DFT results

hybrid DFT (HSE06) gives $\mathrm{In_{Zn}}$ in N1 Ni6 Zn2 (P4/mmm) (1-in-8 replacement) a DOS near E$_F$ (about ±0.4 eV) of 0.410 states/eV per atom.
HSEsol predicts that the (11$\bar{2}$0) facet of Cd1 Cl6 In1 Ti1 (P312) (13.2 Å thick) has a CBM depth below vacuum of 4.06 eV.
optB88-vdW gives La5 Pt1 Zn4 (P4/mmm) a DOS near E$_F$ (about ±0.2 eV) of 0.934 states/eV per atom.
WC predicts that $\mathrm{Cu_{i}}$ (q = 0) in Al1 As4 Ga2 In1 (C2/m) (32-atom supercell) has a DOS near E$_F$ (about ±0.4 eV) of 0.330 states/eV per atom.